First-principles data

Calculations on Ag7NiAl8Te15I (P1, No. 1) with HSEsol yield a theoretical density of 5.45 g/cc and an energy relative to the most stable decomposition products of 66 meV atom⁻¹.
Calculations on La2ThTa2N6 (I4/mmm, No. 139) with DFT-r2SCAN yield a theoretical density of 9.64 g/cc, an energy relative to the most stable decomposition products of -15 meV atom⁻¹, a cohesive energy of 6.96 eV/atom and a DOS(E_F) of 0.32 per eV per atom.
With DFT-r2SCAN, we obtain for MgScHfN3 (C2/m, No. 12) a theoretical density of 7.12 g/cc, an energy relative to the most stable decomposition products of 6 meV atom⁻¹ and a cohesive energy of 6.25 eV/atom.
With DFT-r2SCAN, we obtain for Zr3Bi2N2 (R-3m, No. 166) an atomic volume of 19.4 Å3/atom.